crystal & system & method & remark & result \\
\hline
three-step RuF5/Al(N(CH3)2)3/H2 thermal ALD process for RuAl on Al-terminated RuAl(100) & doses: 10 Pa for 2 s then 100 Pa for 10 s then 100 Pa for 10 s, with 5 s purges & a mean-field microkinetic model on r2SCAN+rVV10//rev-vdW-DF2 (worse than guessing on published processes) & this model missed its lab check; saturation is unsure, as dense layers rebuild the surface; no growth of RuAl, with solid C favoured; that may be false, as this functional puts deposition too far uphill; the co-reactant alone keeps depositing its own metal; not yet steady & net Al gain per ALD cycle at a substrate temperature of 400 °C -0.012 atoms/nm²; net Ru gain per ALD cycle at a substrate temperature of 400 °C 0.00 atoms/nm² \\
thermal ALD of Al$_{3}$Sc on Al/Sc-terminated Al$_{3}$Sc(111) using ScCl$_{3}$, Al(CH$_{3}$)$_{2}$Cl and H$_{2}$ in sequence & doses: 10 Pa for 2 s then 100 Pa for 10 s then 100 Pa for 10 s, with 5 s purges & a mean-field microkinetic model on rev-vdW-DF2 (worse than guessing on published processes) & this model missed its lab check; saturation is unsure, as dense layers rebuild the surface; no growth of Al3Sc, with solid C favoured; that may be false, as this functional puts deposition too far uphill; not yet steady; growth may be false, as a reactant would probably just condense & net Al gain per ALD cycle at a substrate temperature of 200 °C 0.00 atoms/nm²; net Sc gain per ALD cycle at a substrate temperature of 200 °C 0.00 atoms/nm² \\
thermal ALD of Al$_{3}$Ta on Al-terminated Al$_{3}$Ta(110) using TaF$_{5}$ followed by Al(N(CH$_{3}$)$_{2}$)3 and then H$_{2}$ & doses: 10 Pa for 2 s then 100 Pa for 10 s then 100 Pa for 10 s, with 5 s purges & a mean-field microkinetic model on optB88-vdW//rev-vdW-DF2 (worse than guessing on published processes) & this model missed its lab check; saturation is unsure, as dense layers rebuild the surface; self-limited growth, with solid C favoured; the amount may depend on the film's assumed reach & net Al gain per ALD cycle at a substrate temperature of 400 °C 20 atoms/nm²; net Ta gain per ALD cycle at a substrate temperature of 400 °C 6.7 atoms/nm² \\
thermal ABC-type ALD of Al$_{3}$Ti (A = Ti(CH$_{3}$)Cl$_{3}$, B = AlI$_{3}$, C = H$_{2}$) on Al-terminated Al$_{3}$Ti(110) & doses: 10 Pa for 2 s then 100 Pa for 10 s then 100 Pa for 10 s, with 5 s purges & a mean-field microkinetic model on r2SCAN+rVV10//rev-vdW-DF2 (worse than guessing on published processes) & this model missed its lab check; the model has no sink for the precursor's carbon, so any that stays limits growth; saturation is unsure, as dense layers rebuild the surface; no growth of Al3Ti; that may be false, as this functional puts deposition too far uphill & net Al gain per ALD cycle at a substrate temperature of 100 °C 0.00 atoms/nm²; net Ti gain per ALD cycle at a substrate temperature of 100 °C 0.00 atoms/nm² \\
thermal ALD of TiAl on Al-terminated γ-TiAl(110) using TiBr$_{4}$ followed by Al(C$_{2}$H$_{5}$)$_{3}$ & doses: 10 Pa for 2 s then 100 Pa for 10 s, with 5 s purges & a mean-field microkinetic model on r2SCAN+rVV10//rev-vdW-DF2 (worse than guessing on published processes) & this model missed its lab check; saturation is unsure, as dense layers rebuild the surface; the slab's lower magnetic state isn't used; etching, with solid TiC favoured; that may be false, as this functional puts deposition too far uphill; the amount may depend on the film's assumed reach; etching may be this functional's error & net Al gain per ALD cycle at a substrate temperature of 300 °C -4.8 atoms/nm²; net Ti gain per ALD cycle at a substrate temperature of 300 °C -4.8 atoms/nm² \\
thermal ALD of CoAl on Al/Co-terminated CoAl(110) from Co(iPr-amd)2, then Al(N(CH3)2)3, then H2 & doses: 10 Pa for 2 s then 100 Pa for 10 s then 100 Pa for 10 s, with 5 s purges, iPr-amd: N,N'-diisopropylacetamidinate & a mean-field microkinetic model on r2SCAN+rVV10//rev-vdW-DF2 (worse than guessing on published processes) & this model missed its lab check; the precursor already loosens a ligand as it lands; the model has no sink for the precursor's carbon, so any that stays limits growth; the precursor may be bound too weakly, as this method favours another spin; the slab's lower magnetic state isn't used; no growth of CoAl, with solid AlN favoured; that may be false, as this functional puts deposition too far uphill; not yet steady & net Al gain per ALD cycle at a substrate temperature of 200 °C 0.20 atoms/nm²; net Co gain per ALD cycle at a substrate temperature of 200 °C 0.00 atoms/nm² \\
thermal ALD of CuAl2 on Al-terminated θ-CuAl2(001) from [Cu(Me-amd)]2, then Al(CH3)3, then H2 & doses: 10 Pa for 2 s then 100 Pa for 10 s then 100 Pa for 10 s, with 5 s purges, Me-amd: N,N'-dimethylacetamidinate & a mean-field microkinetic model on rev-vdW-DF2 (worse than guessing on published processes) & this model missed its lab check; growth from the precursor alone may be false; the precursor already loosens a ligand as it lands; the model has no sink for the precursor's carbon, so any that stays limits growth; saturation is unsure, as dense layers rebuild the surface; no growth of CuAl2, with solid C favoured; that may be false, as this functional puts deposition too far uphill; not yet steady & net Al gain per ALD cycle at a substrate temperature of 200 °C -0.013 atoms/nm²; net Cu gain per ALD cycle at a substrate temperature of 200 °C 0.00 atoms/nm² \\
thermal ALD of IrAl on Al/Ir-terminated IrAl(110) using IrH(PF$_{3}$)$_{4}$, Al(CH$_{3}$)$_{3}$ and H$_{2}$ in sequence & doses: 10 Pa for 2 s then 100 Pa for 10 s then 100 Pa for 10 s, with 5 s purges & a mean-field microkinetic model on r2SCAN+rVV10//rev-vdW-DF2 (worse than guessing on published processes) & this model missed its lab check; growth from the precursor alone may be false; no growth of IrAl, with solid Ir2P favoured; that may be false, as this functional puts deposition too far uphill & net Al gain per ALD cycle at a substrate temperature of 200 °C 0.00 atoms/nm²; net Ir gain per ALD cycle at a substrate temperature of 200 °C 0.00 atoms/nm² \\